First-principles data

| Crystal | Space group | Functional | Remark | Heat of formation [eV/atom] | experimental value |
|---|---|---|---|---|---|
| Co<sub>4</sub>NiTi | F-43m, no. 216 | RPA@PBEsol | doubtful: it includes the strain energy of another functional's geometry | -0.1 | - |
| Sr3Tl2As4 | C2/m | PBEsol | - | -0.6 | - |
| BaCuIr<sub>2</sub> | R3m, no. 160 | HSE06 | - | -0.1 | - |
| AgMg<sub>2</sub>Ni | Fm-3m, no. 225 | HSE06 | doubtful: it includes the strain energy of another functional's geometry | -0.1 | - |
| AgCuRuTa | Pmmm, no. 47 | r2SCAN+rVV10 | - | 0.1 | - |
| LuO<sub>7</sub>Si<sub>2</sub>Y | C2, no. 5 | mBEEF | - | -3.6 | - |
| NiWTe | P3m1 | BEEF-vdW | - | 0.6 | - |
| Ba<sub>4</sub>Bi<sub>3</sub>PZn<sub>2</sub> | Cm, no. 8 | HSE06 | - | -0.9 | - |
| MgO<sub>2</sub>Sr | P3<sub>1</sub>21, no. 152 | r2SCAN+rVV10 | - | -2.9 | - |
| Na2YBiTe4 | P2/m | r2SCAN+D3(BJ)-ATM | - | -1.1 | - |
| Ga<sub>5</sub>RuY | P4/mmm, no. 123 | MACE-MPA-0 (machine-learned potential) | - | -0.5 | - |
| Ga2Al3N5 | Imm2 | PBEsol | - | -1.1 | - |
| ordered LiCl<sub>0.75</sub>Br<sub>0.25</sub> | Pm-3m, no. 221 | r2SCAN | - | -2.0 | - |
| Na<sub>2</sub>S<sub>2</sub>ScSe<sub>2</sub>Y | P2/m, no. 10 | LDA | - | -1.8 | - |
| BeMg<sub>3</sub>S<sub>4</sub> | R-3m, no. 166 | PET-MAD-S 1.6 (machine-learned potential) | - | -1.4 | - |
| ordered Ge<sub>0.6</sub>Sn<sub>0.4</sub>SSe | P3m1, no. 156 | HSE06+D3(BJ) | - | -0.4 | - |
| Ga3AlPBi2As | Pmm2 | PET-MAD-S 1.6 (machine-learned potential) | - | -0.2 | - |
| ordered Cd<sub>0.4</sub>Hg<sub>0.4</sub>Zn<sub>0.2</sub>Se | Cm, no. 8 | rev-vdW-DF2 | doubtful: it includes the strain energy of another functional's geometry | -0.4 | - |
| TaV<sub>2</sub>W<sub>3</sub> | Amm2, no. 38 | r2SCAN+SOC | - | 0.0 | - |
| KBiF4 | I41/amd | HSE06 | - | -2.6 | - |
| Ga4P2AsSb | Pmm2 | PET-MAD-S 1.6 (machine-learned potential) | - | -0.4 | - |
| ZrTiO4 | I-4m2 | MACE-MPA-0 (machine-learned potential) | - | -3.3 | ZrTiO4 (Pbcn): formation enthalpy = -2024.1 kJ/mol (298 K) |
| TiSn3S5Se3 | R3m | MACE-MPA-0 (machine-learned potential) | - | -0.6 | - |
| AlPtRuTi | F-43m, no. 216 | PBEsol | - | -0.9 | - |